- GaAlNAs (I-4m2): r2SCAN density of states N(E) averaged over approximately EF ± 0.4 eV 0.095 states/eV per atom
- RuCo2NiSi8 (P4/mmm), at 4 GPa: LAK density of states N(E) averaged over approximately EF ± 0.4 eV 0.297 states/eV per atom
- ordered NbAs0.25P0.75 (Pmm2, no. 25): PBE density of states N(E) averaged over approximately EF ± 0.4 eV 0.288 states/eV per atom
- ZrPdNi2Si4 (Pm), +4.5% biaxial strain in the (001) plane: PBE density of states N(E) averaged over approximately EF ± 0.4 eV 0.439 states/eV per atom
- SbGaSe2Te (P3m1): r2SCAN+D3(BJ) density of states N(E) averaged over approximately EF ± 0.4 eV 0.216 states/eV per atom
- TaPI (P-6m2), +3% shear strain between [11-20] and [1-100]: optB88-vdW density of states N(E) averaged over approximately EF ± 0.4 eV 0.579 states/eV per atom
- ordered YAlGe0.5Si0.5 (C2/m, no. 12), +3% biaxial strain in the (100) plane: r2SCAN density of states N(E) averaged over approximately EF ± 0.4 eV 0.280 states/eV per atom
- intermetallic Li7Sn2 (Cmmm, no. 65): PBE density of states N(E) averaged over approximately EF ± 0.4 eV 0.171 states/eV per atom, arithmetic mean of the Voigt and Reuss shear moduli 24.29 GPa, VRH-averaged elastic modulus E 56.37 GPa, Poisson's ratio νH in the Hill approximation 0.160, vL (polycrystal) 4.494 km/s, transverse elastic wave velocity in the polycrystal 2.858 km/s
- Nb8Al2C3N3 (P-3m1, no. 164): PBE density of states N(E) averaged over approximately EF ± 0.4 eV 0.407 states/eV per atom
- intermetallic Fe2Ni3Zn (P4/mmm, no. 123): MS2 density of states N(E) averaged over approximately EF ± 0.4 eV 0.556 states/eV per atom, spin polarisation near the Fermi level -40.30 %, highest spin magnetic moment among all atomic sites 2.767 Bohr magnetons
- niobium vanadium oxide Nb3VO8 (Cmmm, no. 65): PBEsol density of states N(E) averaged over approximately EF ± 0.4 eV 0.471 states/eV per atom, spin polarisation near the Fermi level 28.49 %, highest spin magnetic moment among all atomic sites 1.838 Bohr magnetons
- copper nickel oxide Cu2NiO3 (P42/mmc, no. 131), +2.4% uniaxial strain along [110], other dimensions held: LDA density of states N(E) averaged over approximately EF ± 0.4 eV 0.609 states/eV per atom, strain energy per atom 3.552 meV/atom, σ_uniaxial (tensile > 0) 4.504 GPa